First-principles data

Formula, Case, Functional, Remark, Result
wet chemical oxidation of the Si-Ge bond in SiGe (cluster model SiH₂F-GeH₃) by HO₂⁻ in water, "3 further explicit waters, etchant at 1 mol/L, multistep oxidation", DLPNO-CCSD(T)/CBS//B3LYP-D4 plus ωB97M-V/SMD solvation, this method missed its lab check, "ΔG(separated reactants → reactant complex) at 25 °C 23.1 kJ/mol; G_rel of the intermediate (adduct, 25 °C, separated reactants as reference) -33.1 kJ/mol; ΔG(TS2) vs. separated reactants (Ge–O forming, Si–Ge and O–O breaking, 25 °C) -15.9 kJ/mol; product-complex free energy at 25 °C, referenced to the free reactants -476.5 kJ/mol"
aqueous oxidation of the Si-Si bond of Si(GeH3)(SiH3)(OH)-SiH3 (a cluster model of SiGe) by peracetic acid, "3 further explicit waters, etchant at 1 mol/L, multistep oxidation", ωB97M-V/SMD//B3LYP-D4, this method missed its lab check, "ΔG(separated reactants → reactant complex) at 25 °C 23.0 kJ/mol; G(TS1) − ΣG(isolated reactants) at 25 °C (Si–O bond formation and 2 H transfers) 81.5 kJ/mol; Gibbs free energy of the first intermediate (adduct) relative to the separated reactants at 25 °C 75.5 kJ/mol; Gibbs free energy change from the isolated reactants to the second transition state (hydrogen transfer) at 25 °C 79.1 kJ/mol; free energy of intermediate 2 (an adduct) with respect to the isolated reactants at 25 °C 73.6 kJ/mol; Gibbs energy of the third transition state relative to the separated reactants (Si-O forms, Si-Si breaks, O-O breaks and 3 H transfers, 25 °C) 92.4 kJ/mol"
the aqueous cleavage of the Si-O bond of Si(OSiH3)2(SiH3)-OSiH3 (a cluster model of silicon's native oxide) by HF2⁻, "3 further explicit waters, etchant at 1 mol/L, associative path", ωB97M-V/C-PCM//B3LYP-D4, this method missed its lab check, "ΔG(separated reactants → reactant complex) at 25 °C 41.6 kJ/mol; Gibbs free energy of the first transition state (Si-F bond formation) relative to the separated reactants at 25 °C 44.2 kJ/mol; G_rel of the intermediate (adduct, 25 °C, separated reactants as reference) 35.2 kJ/mol; ΔG(TS2, Si–O cleavage + H transfer) vs. separated reactants at 25 °C 57.3 kJ/mol; product-complex free energy at 25 °C, referenced to the free reactants 15.4 kJ/mol"
cleavage of the Ge–Si bond by HF in water for the GeH(SiH₃)(OH)-SiH₃ cluster model of SiGe, "3 further explicit waters, etchant at 1 mol/L, associative path", ωB97M-V/C-PCM//B3LYP-D4, this method missed its lab check, "ΔG(separated reactants → reactant complex) at 25 °C 16.3 kJ/mol; G(TS1) − ΣG(isolated reactants) at 25 °C (Ge–F bond formation and 4 H transfers) 67.9 kJ/mol; G_rel of the intermediate (adduct, 25 °C, separated reactants as reference) 0.8 kJ/mol; free energy at 25 °C of the transition state TS2 for Ge–Si cleavage with 2-fold H transfer relative to the reactants at infinite separation 164.0 kJ/mol; product-complex free energy at 25 °C, referenced to the free reactants -8.0 kJ/mol"
"the aqueous cleavage of the Si-H bond of Si-H at a corner of a ten-atom cage cut from silicon and capped with H, as on a (111) face (a cluster model of silicon) by HF2⁻", "3 further explicit waters, etchant at 1 mol/L, associative path", ωB97M-V/SMD//B3LYP-D4, this method missed its lab check, "ΔG(separated reactants → reactant complex) at 25 °C 28.8 kJ/mol; G(TS1) − ΣG(isolated reactants) at 25 °C (Si–F bond formation and 2 H transfers) 71.8 kJ/mol; G_rel of the intermediate (adduct, 25 °C, separated reactants as reference) 61.4 kJ/mol; Gibbs free energy of TS2 (Si–H bond cleavage with H transfer) relative to the separated reactants at 25 °C 123.5 kJ/mol; product-complex free energy at 25 °C, referenced to the free reactants -3.2 kJ/mol"
"aqueous cleavage of the Ga-O bond of Ga(OH)2(H2O)-OSn(OH)3 (a cluster model of an oxide of In, Ga, Zn or Sn, such as IGZO or ITO) by acid hydrolysis with H3O⁺", "3 further explicit waters, etchant at 1 mol/L, hydrolysis", ωB97M-V/C-PCM//B3LYP-D4, "this method missed its lab check; includes the metal's uptake of water; the metal may hold too few waters; forms with a further bridge, which can be much lower, were left out", "ΔG(separated reactants → reactant complex) at 25 °C -77.8 kJ/mol; free energy barrier to Ga–O bond breaking measured from the isolated reactants at 25 °C -13.7 kJ/mol; product-complex free energy at 25 °C, referenced to the free reactants -30.3 kJ/mol"
Ta–N bond cleavage in TaO(OH)₂-NHTaO(OH)₂ (a cluster model of an oxidized tantalum nitride surface) by HF in aqueous solution, "3 further explicit waters, etchant at 1 mol/L, a path on which the metal first binds the new group", PBE0-D3(BJ)/SMD//B3LYP-D4, "this method missed its lab check; includes the metal's uptake of water; the metal may hold too few waters; forms with a further bridge, which can be much lower, were left out", "ΔG(separated reactants → reactant complex) at 25 °C -72.0 kJ/mol; G_rel of the Ta–F bond-forming, H-transfer transition state TS1 (25 °C, zero at separated reactants) 22.1 kJ/mol; Gibbs free energy of the intermediate (bond intact, new non-water ligand on the metal) relative to the separated reactants at 25 °C -61.6 kJ/mol; Gibbs energy of the Ta–N cleavage transition state (TS2) at 25 °C measured from the reactants at infinite separation 58.7 kJ/mol; product-complex free energy at 25 °C, referenced to the free reactants -165.0 kJ/mol"
aqueous cleavage of the Ge-Si bond of Ge(OSiH3)3-SiH3 (a cluster model of SiGe under its native oxide) by F⁻, "3 further explicit waters, etchant at 1 mol/L, associative path", ωB97M-V/SMD//B3LYP-D4, this method missed its lab check, "ΔG(separated reactants → reactant complex) at 25 °C 30.1 kJ/mol; G_rel of the intermediate (adduct, 25 °C, separated reactants as reference) 10.3 kJ/mol; Gibbs energy of the second transition state relative to the separated reactants (Ge-O forms, Ge-Si breaks and H transfer, 25 °C) 159.9 kJ/mol; product-complex free energy at 25 °C, referenced to the free reactants -15.7 kJ/mol"
aqueous cleavage of the Si-N bond of Si(NH2)2F-NHSiH3 (a cluster model of silicon nitride) by acetic acid, "3 further explicit waters, etchant at 1 mol/L, associative path", ωB97M-V/C-PCM//B3LYP-D4, this method missed its lab check, "ΔG(separated reactants → reactant complex) at 25 °C 34.4 kJ/mol; Gibbs free energy of the first transition state (Si-O bond formation) relative to the separated reactants at 25 °C 44.4 kJ/mol; Gibbs free energy of the first intermediate (adduct) relative to the separated reactants at 25 °C 16.2 kJ/mol; free energy of intermediate 2 (an adduct) with respect to the isolated reactants at 25 °C -17.0 kJ/mol; G_rel of the 3rd TS (2 H transfers, T = 25 °C, separated reactants as reference) 0.9 kJ/mol; free energy of adduct intermediate IM3 with respect to the isolated reactants at 25 °C -21.2 kJ/mol"
Si–Si bond breaking by F⁻ attack on SiH₂(OH)-SiH₂SiH₃ in water (cluster model for Si), "3 further explicit waters, etchant at 1 mol/L, associative path", ωB97M-V/C-PCM//B3LYP-D4, this method missed its lab check, "ΔG(separated reactants → reactant complex) at 25 °C 20.2 kJ/mol; Gibbs free energy of the first transition state (Si-F bond formation) relative to the separated reactants at 25 °C 41.3 kJ/mol; Gibbs free energy of the first intermediate (adduct) relative to the separated reactants at 25 °C 24.3 kJ/mol; relative Gibbs energy of TS2 (Si-Si cleavage, 25 °C, separated reactants = 0) 34.8 kJ/mol; ΔG(IM2) relative to isolated reactants (bond cleaved, new group on central atom, T = 25 °C) 21.3 kJ/mol; TS3 free energy referenced to the free reactants (H transfer, 25 °C) 25.3 kJ/mol"
breaking of the Si-N bond by F⁻(aq) in silicon nitride modeled as the cluster Si(OH)₃-NH₂, "4 further explicit waters, etchant at 1 mol/L, associative path", DLPNO-CCSD(T)/CBS//B3LYP-D4 plus ωB97M-V/SMD solvation, this method missed its lab check, "ΔG(separated reactants → reactant complex) at 25 °C 13.5 kJ/mol; Gibbs free energy of the first transition state (Si-F bond formation) relative to the separated reactants at 25 °C 44.0 kJ/mol; Gibbs free energy of the first intermediate (adduct) relative to the separated reactants at 25 °C 24.7 kJ/mol; Gibbs free energy change from the isolated reactants to the second transition state (hydrogen transfer) at 25 °C 42.6 kJ/mol; free energy of intermediate 2 (an adduct) with respect to the isolated reactants at 25 °C 19.1 kJ/mol; TS3 free energy referenced to the free reactants (H transfer, 25 °C) 21.1 kJ/mol"
"the aqueous cleavage of the In-O bond of In(OH)2(H2O)-OGa(OH)2(H2O) (a cluster model of an oxide of In, Ga, Zn or Sn, such as IGZO or ITO) by oxalic acid", "3 further explicit waters, etchant at 1 mol/L, a path on which the metal first binds the new group", r2SCAN-D4/SMD//B3LYP-D4, "this method missed its lab check; includes the metal's uptake of water; the metal may hold too few waters; forms with a further bridge, which can be much lower, were left out", "ΔG(separated reactants → reactant complex) at 25 °C -19.8 kJ/mol; Gibbs free energy of the first transition state (In-O bond formation) relative to the separated reactants at 25 °C 0.6 kJ/mol; Gibbs energy change at 25 °C from the separated reactants to the first intermediate (bond uncleaved, metal bearing a new group other than water) -56.8 kJ/mol; G(INT2) − G(separated reactants) at 25 °C (bond intact, new non-aqua ligand on the metal) -115.5 kJ/mol; ΔG(separated reactants → In-O cleavage TS3) at 25 °C -46.3 kJ/mol; product-complex free energy at 25 °C, referenced to the free reactants -81.3 kJ/mol"